Within LAK on r2SCAN geometries, an In atom (neighbours O at 2.02, 2.06, 2.12 and 2.13 Å; H at 2.06 Å; nearest metal Zn at 3.27 Å; 2.06 Å from the defect) at an O vacancy holding one H (charge 0; as H on metal; the missing O was bonded to 1 In, 1 Ga and 1 Zn; nearest metals Ga at 1.3 Å, Zn at 2.2 Å, In at 2.3 Å, In at 3.1 Å and Ga at 3.5 Å) in amorphous InGaZnO4 cooled from the melt at 270 K/ps (remark: a learned potential made the glass; it may ionize in a larger cell; this form is never the stable one in HSE06) is found to have a s-orbital spin population in the atom's PAW sphere of 0.008 electrons, a l = 1 projected spin population in the atom's PAW augmentation sphere of 0.012 electrons and a nd↑ − nd↓ in the atom's PAW sphere of 0.005 electrons.